Simulation summary

| Crystal | Case | Functional | Average two-dimensional elastic modulus E2D [N/m] |
|---|---|---|---|
| GaS | free-standing 2D crystal | r2SCAN+SOC | 89.32 |